Calculated properties

Calculations on an O atom (bonded to 3 Ga; 3.29 Å from the defect) at an O vacancy (charge 0; the missing O was bonded to 3 Ga; nearest metals Ga at 1.6 Å, Ga at 1.7 Å, Ga at 1.8 Å, Ga at 3.2 Å and Ga at 3.4 Å) in a-Ga2O3 with r²SCAN (remark: such values missed their lab check; a learned potential made the glass) yield a nuclear quadrupole coupling constant C_Q of ¹⁷O of 4.59 MHz and an EFG tensor asymmetry of 0.36.

Calculations on a neutral Te atom on Si's site in clean antimony-terminated silicon (001) surface, 2×1 (2.36 nm² surface cell) with rev-vdW-DF2//r²SCAN+rVV10 (remark: r2SCAN+rVV10 missed its lab check; includes a rearrangement of the surface) yield an E_seg(9→3), site below a dimer row, negative = favourable of -0.27 eV and a segregation energy from layer 9 to layer 4 (between dimer rows), negative if favorable of -0.12 eV.

With RPBE//rev-vdW-DF2, we obtain for the reaction Mo(CH3NCH2)(N(CH3)2)* → Mo(N(CH3)2)* + CH3NCH2* on Si-terminated Mo5Si3(110) (remark: this method puts whole depositions too far uphill) a reaction energy with each species adsorbed separately of -0.38 eV.

With r²SCAN+rVV10, we obtain for a 3-atom Mg cluster on hydroxylated α-Al2O3(0001), with 15.3 bridging OH per nm² (lowest flat-lying form) (remark: the flat form isn't level) a shortest Mg-Mg distance in the cluster of 3.19 angstrom, a d_min to surface O of 2.16 angstrom, a cluster charge by Bader (QTAIM) partitioning of 0.54 e, a μ_spin(cluster), Hirshfeld of 0.0 μ_B and an adhesion energy of the cluster to the support, without cluster relaxation energy (positive = attractive) of 1.20 eV.